First-principles data

DFT-PBEsol gives MnNi6Hg [P4/mmm] an atomic volume of 11.7 Å3/atom.
PET-OMat-S (machine-learned potential) gives TaAu [P4/mmm] an atomic volume of 17.6 Å3/atom.
optB88-vdW predicts that KS [P63/mmc] (initially NiAs-type) has an atomic volume of 28.5 Å3/atom.
DFT (LDA) gives PdAu4Ag [F-43m] an atomic volume of 17.7 Å3/atom.
DFT-HSE06 predicts that Rb2InH5 [P4/mmm] has an atomic volume of 19.9 Å3/atom.
BEEF-vdW gives LaRhNiSnSb [P4/nmm] an atomic volume of 21.3 Å3/atom.
r²SCAN+rVV10 gives Ni5AlSe2 [I4/mmm] an atomic volume of 14.3 Å3/atom.
DFT-r2SCAN predicts that γ-TiAl (+1% uniaxial deformation along [001]) has an atomic volume of 16.1 Å3/atom.